| compound | system | theory | remark | harmonic boron–nitrogen stretch constant for the 3 closest nitrogen atoms [eV/Å²] | bond-stretching force constant k between B and its 4th closest N atom [eV/Å²] |
|---|---|---|---|---|---|
| beta-Si3N4 | B dopant on a Si site, neutral charge state with 1 unpaired electron | DFT (PBEsol) | sensitive to a small gap between the defect's levels | 5.9 | 3.6 |